Computed values

[rVV10] NbWS₃Se (P1), neutral S-site vacancy (VS) (site 6 of 6), 24-atom supercell, referenced to the pure elements: formation energy E_f = 3.12 eV
[GGA-PBEsol] BaSrF2I2 (P21/m), (010) surface, 4.6 Å film: average distance from each atom to its closest neighbor = 2.628 Å, height difference between the highest and lowest nuclei in the film = 2.836 Å, minimum interatomic distance = 2.252 Å
[GGA-PBE] Al₄GeSiS₁₀ (Pmn2₁), neutral S-site vacancy (VS) (site 4 of 8), 32-atom supercell, referenced to the pure elements: formation energy E_f = 0.68 eV
[GGA-PBEsol] Pt₃SiGe (Cmcm): near-Fermi-level density of states (DOS, window half-width ≈ 0.4 eV) = 0.365 states/eV per atom, Pt₃Ge₂–Pt₃Si₂ mixing energy (Cmcm endmembers as reference) = -11.43 meV/atom
[MACE-MPA-0 (machine-learned potential)] MgHf₂O₅ (Cmcm), (001) surface, film 5.2 angstroms in thickness: surface energy = 1.67 J/m2
[revPBE] CsCl-type NiMn, (110) surface, film 10.1 angstroms in thickness: work function Φ = 4.30 eV
[GGA-PBE] rock-salt silver monochloride (Fm3̄m): E_form = -0.46 eV atom⁻¹ [observed: formation enthalpy = -127 kJ/mol (cubic, 298 K)]
[PET-OMat-S+D3(BJ) (machine-learned potential)] 2H-MoS2 (P63/mmc), Nb substituting for Mo, under +1.5% of biaxial strain in the (0001) plane, 1 in 8: energy of substitution = -0.54 eV
[GGA-PBE] Mg₂Mn₂N (P4/mmm), neutral Mn-site vacancy (VMn) (10-fold site), 30-atom supercell, referenced to the pure elements (remark: not the ground state): formation energy E_f = 1.47 eV
[GGA-PBEsol] Ru₂PtNi (P3m1), (112̄0) surface, film 8.1 angstroms in thickness: average distance from each atom to its closest neighbor = 2.491 Å, height difference between the highest and lowest nuclei in the film = 6.745 Å, minimum interatomic distance = 2.386 Å
[r2SCAN+D3(BJ)] sulphotsumoite (Bi₃Te₂S), O atom occupying a S lattice site (OS), 1/6 substitution: energy of substitution = -0.43 eV
[r2SCAN+D3(BJ)] InGa₅Te₆ (Cm), neutral Ga-site vacancy (VGa) (site 5 of 5), 36-atom supercell, referenced to the pure elements (remark: doubtful: it includes the strain energy of another functional's geometry): formation energy E_f = 2.36 eV